Formula & Space group & System & Method & Remark & γ_surf [J m⁻²] \\
\hline
(1 1 0)-oriented Cr3Si4 surface & I4/mmm & 10.7-Å-thick slab & mBEEF & doubtful: it includes the strain energy of another functional's geometry & 1.92 \\